α-quartz SiO2 (space group P3221), B on Si's site next to interstitial K, charge 0, C1 symmetry
functional: HSE06 at r²SCAN's lattice
remark: the structure may be metastable in r2SCAN
mean distance from B to 2 O neighbours (for the defect's B): 1.430 Å